Task: estimate the MS1 result for Au4CuInSn6 (R3).
Answer: density of states within about 0.4 eV of the Fermi level 0.380 states/eV per atom

Q: What does HSE06 hybrid DFT give for a (11-20) slab of PdNi5 (#187) (7.6 Å thick film)?
A: The work function is 4.4 eV.

Task: estimate the LDA (VWN) result for a sheet of LaH2I (#164) (1 ML).
Answer: mean electron effective mass 1.48 electron masses

Task: estimate the r2SCAN meta-GGA result for a substitutional silicon impurity at the carbon site (next to 3 Ta and 3 V) in TaVCrC2 (#160) (1 in every 14 substituted).
Answer: density of states within about 0.4 eV of the Fermi level 0.606 states/eV per atom